{"formula": "a shorted capacitor of polar (Pca21) Hf0.5Zr0.5O2 (111) between Ru(0001) electrodes", "case": "6 cation planes thick, ordered alloy, hcp Ru strained to fit the film, abrupt single-domain model, polarization counted from cubic fluorite, with Sr in place of all the outermost cations and 1 O removed for each outermost cation at its top interface, polarized toward the top interface, planes counted from the interface that the polarization points away from", "xc": "r2SCAN+rVV10", "remark": "not checked against measurements", "electronic density of states D(E_F) in cation layer 1 [per eV per cation]": 0.094, "electronic density of states D(E_F) in cation layer 2 [per eV per cation]": 0.0055, "electronic density of states D(E_F) in cation layer 3 [per eV per cation]": 0.00026, "electronic density of states D(E_F) in cation layer 4 [per eV per cation]": 0.00010, "electronic density of states D(E_F) in cation layer 5 [per eV per cation]": 0.0024, "electronic density of states D(E_F) in cation layer 6 [per eV per cation]": 0.051}